Q: What does r2SCAN with semicore states give for a Ga atom (bonded to 4 O at 1.79 to 1.87 Å) in amorphous In-Ga-Zn oxide (In:Ga:Zn = 10:1:1) (defect-free, quenched sample 2) (remark: such values missed their lab check; a learned potential made the glass)?
A: The ⁷¹Ga NMR quadrupolar coupling parameter C_Q is -16.0 MHz.

Task: estimate the HSE06 on r2SCAN geometries result for a Ga atom (bonded to 4 O; 3.23 Å from the defect) at interstitial H (charge +1; as a hydroxyl; nearest metals In at 2.5 Å, In at 2.7 Å, In at 2.7 Å, In at 2.9 Å and In at 3.0 Å) in amorphous ternary oxide containing indium and gallium in a mole ratio of 3 to 1 (remark: such values missed their lab check; a learned potential made the glass; includes a lasting rearrangement of the glass).
Answer: ⁷¹Ga NMR quadrupolar coupling parameter C_Q 19.7 MHz

Task: estimate the PBEsol (partly with r2SCAN force constants) + T-matrix and Boltzmann transport result for Si on Al's site in alpha-Al2O3 [R-3c] (charge +1, no free-carrier scattering, 1e20 defects/cm³, averaged over directions) (remark: the same calculation in r2SCAN missed its lab check on dopants that give free carriers; the defect's scattering is probably a little low).
Answer: phonon thermal conductivity at 300 K with defect-induced force-constant changes but no mass difference 35.2 W/m·K

Q: What does RPBE ΔSCF on r2SCAN+rVV10 geometries give for a surface Al atom (bonded to 6 Ni and 4 Al, and to Cl of the adsorbate; level with the adsorbate-free surface's top heavy atom; one of 2 alike) beside reacted SiMe2Cl2 (split into C2H6ClSi (on Al and Ni) and Cl (on Al and Ni)) on pristine NiAl (110) facet (areal coverage of 1.08 per square nanometer) (remark: its lab check passed, but had no case like this; other products may be lower)?
A: The Al 2p3/2 binding energy shift relative to the substrate peak is 0.46 eV.

Q: What does HISS give for a regular O atom near the interface of amorphous Al2O3 on amorphous In3GaZn2O8 (1.4 Å into the amorphous Al2O3 from interface 2, total charge +1, reaction: O-H → H on another O, sought towards the channel's middle) (remark: one path at one site in one model; not checked against measurements)?
A: The activation barrier in the forward direction is 0.75 eV, the reverse barrier is 2.23 eV and the reaction energy, ΔE is -1.49 eV.

Q: What does ωB97M-V//ωB97X-D3(BJ) give for the gas-phase dissociation CaMe⁻ → Ca + CH3⁻ (remark: not checked against measurements)?
A: The dissociation energy at 0 K is 2.23 eV.

Task: estimate the PBEsol on HSE06 geometries result for an aluminum dopant on a zinc site neighboring a missing zinc atom in B4 OZn (charge 0, spin 1/2, about C1 symmetry, nucleus: Zn with 4 O at 1.93 to 2.00 Å, 2.0 Å from the atom with the most spin) (remark: the isotropic part lacks core polarization).
Answer: ⁶⁷Zn isotropic hyperfine interaction A_iso -13.3 MHz and ⁶⁷Zn anisotropic hyperfine constant b (A∥ = a + 2b) -1.71 MHz

Task: estimate the rev-vdW-DF2 with HSE06 band edges result for a phosphorus dopant on a selenium site in orthorhombic GeSe (Δμi = 0 for all elements, relative to the elemental phases) (remark: not checked against measurements).
Answer: defect formation energy at mid-gap 0.85 eV and preferred defect charge q with the electron chemical potential at mid-gap -1 e

Task: estimate the transition-state theory on r2SCAN+rVV10 result for MoO2Cl2 adsorbed on a full inhibitor layer of aniline (bound by aniline + OH* → C6H6N* + H2O; 2.7 per nm²), less one molecule per cell, on native oxide of molybdenum, modeled as amorphous MoO₃ with 4.1 OH per nm² (lateral cell area 1.46 nm², under 10 Pa of gas) (remark: not checked against measurements; a structure isn't fully relaxed; one patch of a glass that a learned potential made; with estimated vibrations).
Answer: log10 of the equilibrium fractional coverage of the molecular (non-dissociated) precursor state at 400 °C, ignoring its reactions -5.0

Task: estimate the rev-vdW-DF2 result for SiClF adsorbed on RhSi(011) (MnP type, b < a < c setting) with Si termination.
Answer: sum of net atomic Bader charges over the adsorbate 0.35 e, Δφ on adsorption at 1.58 nm² per adsorbate 0.18 eV and highest harmonic wavenumber of the adsorbate 821 cm-1

Q: What does rev-vdW-DF2 give for an ordered monolayer of the phosphonic acid C12H24F3O3P (R-PO(OH)2 → RPO3H* + ½ H2, R = 12,12,12-trifluorododecyl) on bare Mo(110) surface (4.77 molecules/nm², 1 per cell) (remark: this kind of calculation missed its lab check)?
A: The coating thickness t (highest atom of the surface before coating to highest atom of the monolayer, H ignored) is 17.3 angstrom.

Task: estimate the r2SCAN result for a Ga atom (bonded to 4 O; 3.84 Å from the defect) at an O vacancy (charge 0; the missing O was bonded to 3 Ga; nearest metals Ga at 1.3 Å, Ga at 1.8 Å, Ga at 1.9 Å, Ga at 3.2 Å and Ga at 3.4 Å) in amorphous Ga2O3 (remark: not checked against measurements; a learned potential made the glass; includes a lasting rearrangement of the glass; with the core hole its sign may differ).
Answer: initial-state Ga 1s core-level binding energy shift relative to the Ga average in the defect-free film 0.49 eV and initial-state contribution to the Ga 1s binding energy shift, referenced to the same atom with no defect present 0.15 eV

Q: What does r2SCAN ΔSCF give for an O atom (neighbours Ga at 1.87 Å (which has 4 O), In at 2.15 Å (5 O), In at 2.19 Å (5 O); 2.86 Å from the defect) at an O vacancy (charge 0; the missing O was bonded to 3 In; nearest metals In at 1.8 Å, In at 2.3 Å, In at 2.3 Å, Ga at 3.6 Å and Zn at 3.6 Å) in low-density amorphous InGaZnO₄ (5.53 g/cm³) (remark: not checked against measurements; a learned potential made the glass)?
A: The ΔEB(O 1s) with respect to the pristine-film O average is -0.52 eV.

Task: estimate the PBEsol on HSE06 geometries result for interstitial Mn in diamond cubic Si [Fd-3m] (charge 0, spin 3/2, about C3v symmetry, nucleus: Mn with 10 Si at 2.42 to 2.79 Å, part of the defect and with the most spin).
Answer: atomic spin population (Voronoi partitioning) 2.728 electrons

Q: What does HSE06 on r2SCAN+rVV10 geometries give for Al-substituted polar orthorhombic ZrO₂ with Al on 6.25% of cation sites, having compensating vacancies on 1.56% and uncompensated vacancies on 1.56% of its O sites (unstressed, one Zr₃₀Al₂O₆₂ SQS, uniform polarization inversion, SA-type oxygen displacement across the cation planes, Pbcm structure on the path)?
A: The calculated energy band gap (at the transition state) is 1.9 eV.

Task: estimate the ωB97M-V//PBE0-D3(BJ) result for the gas-phase reaction Si(nPr)(OMe)3 + HF → Si(nPr)F(OMe)2 + MeOH (remark: not checked against measurements).
Answer: molar enthalpy of reaction, Δ_rH_m, at 298 K -42.5 kJ/mol, ΔG (298 K, 1 bar) -49 kJ/mol, ΔG (500 K, 1 bar) -55 kJ/mol and ΔG (700 K, 1 bar) -61 kJ/mol